amorphous Ta0.7P0.3O2.5 on GaN by r2SCAN with hybrid band edges (remark: a learned potential made the glass) → VBO (barrier for holes from GaN into Ta0.7P0.3O2.5) 1.31 eV
AlMg on amorphous Al2O3 by r2SCAN (remark: a learned potential made the glass; this method failed a lab check: effective work function on HfO₂) → effective metal work function 3.48 eV
VW4B3 [I4/mcm] by r2SCAN → ρ 14.93 g/cm³, energy relative to competing phases -18 meV per atom, crystal binding energy relative to isolated atoms 7.36 eV per atom, DOS(E_F) 0.39 per eV per atom
C49 ZrSi2 (010)/hexagonal AlN (10-10) stack, fit 2 by r2SCAN+rVV10 → minimum interfacial distance 2.17 Å, dipole-induced potential shift at the interface 0.245 eV
NaCl-type NaI (100)/anti-K2NiF4-type Ca4Bi2O (001) stack by r2SCAN+rVV10 → work of separation (WoS) 0.646 J/m^2, minimum interfacial distance 3.15 Å, dipole-induced potential shift at the interface -0.373 eV
Mn5Si3-type Y5Si3 (10-10)/bct In (101) stack, fit 3 by r2SCAN+rVV10 → work of separation (WoS) 2.17 J/m^2, minimum interfacial distance 2.69 Å, work function of Y5Si3 minus that of In -0.913 eV
P4/nmm BiOI(001) on P-4m2 AlInAs2(100) [zincblende (110)] by r2SCAN+rVV10 → work of separation (WoS) 0.251 J/m^2, minimum interfacial distance 3.61 Å, dipole-induced potential shift at the interface -0.332 eV
tetragonal MoSi2 (001)/tetragonal GeO2 (100) stack, fit 2 by r2SCAN+rVV10 (remark: this method failed a lab check: work of separation) → work of separation (WoS) 2.06 J/m^2
Sc6Hf2N [Fm-3m] by PBEsol → compression modulus 70 GPa
cubic TaN (100) on top of orthorhombic Mg2SiO4 (100) by r2SCAN+rVV10 with HSE06 band edges (remark: this method failed a lab check: a barrier's change between two metals on one substrate) → barrier height Φ_Bn 1.58 eV, barrier height Φ_Bp 5.20 eV
face-centered cubic Al (100) on top of cubic In2O3 (110) by r2SCAN+rVV10 with HSE06 band edges (remark: this method failed a lab check: a barrier's change between two metals on one substrate) → barrier height Φ_Bn -0.549 eV, barrier height Φ_Bp 3.15 eV
Im-3m Cs(110) on P63/mmc V2AlC(0001), fit 2 by r2SCAN+rVV10 → work of separation (WoS) 0.995 J/m^2, minimum interfacial distance 3.30 Å, work function of Cs minus that of V2AlC -2.74 eV
hexagonal WC (10-10)/cubic Ge (110) stack, fit 4 by r2SCAN+rVV10 (remark: this method failed a lab check: work of separation) → work of separation (WoS) 2.55 J/m^2
cubic GaSb (110)/tetragonal CdZnTe2 (112) [zincblende (110)] stack by r2SCAN+rVV10 → work of separation (WoS) 1.00 J/m^2, minimum interfacial distance 2.63 Å, dipole-induced potential shift at the interface -0.0367 eV
AlFe on top of Al2O3 by r2SCAN (remark: a learned potential made the glass) → work function of the metal surface exposed by separating the interface 4.07 eV, unrelaxed work of adhesion 1.57 J/m^2
hexagonal Co (0001)/antifluorite Na2Te (111) stack by r2SCAN+rVV10 → minimum interfacial distance 2.80 Å, dipole-induced potential shift at the interface 3.26 eV